At the PET-OMat-S (machine-learned potential) level, CdBeZn₂S₄ (R3m, rhombohedral) shows a volume of 20 Å³/atom.
At the PET-OMat-S (machine-learned potential) level, Sn₂GePb₅ (R3m, rhombohedral) shows a volume of 39 Å³/atom.